Computed values

## Y5Pd2Al4 in Pbam
r²SCAN results
remark: metallic, and in good metals electrons carry most of the heat
B/G: 1.86
longitudinal wave velocity: 5.03 km s⁻¹
shear wave velocity: 2.81 km s⁻¹
mean sound speed: 3.13 km s⁻¹
Debye characteristic temperature: 330 K
minimum lattice thermal conductivity: 0.74 W m⁻¹ K⁻¹

## MgNiGa4 in Cmcm
r²SCAN results
remark: metallic, and in good metals electrons carry most of the heat
B/G: 2.48
longitudinal wave velocity: 4.61 km s⁻¹
shear wave velocity: 2.36 km s⁻¹
mean sound speed: 2.65 km s⁻¹
Debye characteristic temperature: 313 K
minimum lattice thermal conductivity: 0.82 W m⁻¹ K⁻¹

## CsAg3S2 in C2/m
r²SCAN results
B/G: 2.69
longitudinal wave velocity: 3.02 km s⁻¹
shear wave velocity: 1.50 km s⁻¹
mean sound speed: 1.69 km s⁻¹
Debye characteristic temperature: 173 K
minimum lattice thermal conductivity: 0.40 W m⁻¹ K⁻¹

## Pd2Se3S in C2/m
r2SCAN+rVV10 results
remark: metallic, and in good metals electrons carry most of the heat
B/G: 2.14
longitudinal wave velocity: 3.75 km s⁻¹
shear wave velocity: 2.02 km s⁻¹
mean sound speed: 2.25 km s⁻¹
Debye characteristic temperature: 250 K
minimum lattice thermal conductivity: 0.60 W m⁻¹ K⁻¹

## Sr2GaAl in P2_1/m
r²SCAN results
remark: metallic, and in good metals electrons carry most of the heat
B/G: 1.76
longitudinal wave velocity: 3.95 km s⁻¹
shear wave velocity: 2.24 km s⁻¹
mean sound speed: 2.49 km s⁻¹
Debye characteristic temperature: 233 K
minimum lattice thermal conductivity: 0.46 W m⁻¹ K⁻¹

## WMoTe3Se in P3m1
r2SCAN+rVV10 results
B/G: 1.32
longitudinal wave velocity: 3.20 km s⁻¹
shear wave velocity: 1.97 km s⁻¹
mean sound speed: 2.17 km s⁻¹
Debye characteristic temperature: 223 K
minimum lattice thermal conductivity: 0.47 W m⁻¹ K⁻¹

## InSn2Bi in P4/mmm
r2SCAN+rVV10 results
remark: metallic, and in good metals electrons carry most of the heat
B/G: 7.69
longitudinal wave velocity: 2.69 km s⁻¹
shear wave velocity: 0.90 km s⁻¹
mean sound speed: 1.02 km s⁻¹
Debye characteristic temperature: 100 K
minimum lattice thermal conductivity: 0.27 W m⁻¹ K⁻¹

## Sc6Ni7Zn16 in Fm-3m
r²SCAN results
remark: metallic, and in good metals electrons carry most of the heat
B/G: 2.38
longitudinal wave velocity: 5.20 km s⁻¹
shear wave velocity: 2.70 km s⁻¹
mean sound speed: 3.02 km s⁻¹
Debye characteristic temperature: 369 K
minimum lattice thermal conductivity: 0.99 W m⁻¹ K⁻¹